First-principles data

Crystal  Case  Functional  Remark  Shortest Mn-Al distance from the solute [Å]  Shortest Mn-Sc distance from the solute [Å]  Hirshfeld magnetic moment of the Mn solute [μB]  Voronoi volume of the Mn solute [Å³]
Mn substituting for Al at the coincidence interface of Al3Sc(111) with Ta-terminated WC-type TaN(0001)  most stable site, one solute atom per 0.87 nm², matched at 1:4 surface cells, rotated by 0°, TaN strained by -1.6% and -1.6%  r2SCAN  an idealized interface, with no sites tried inside the TaN  2.80  2.87  3.85  17.1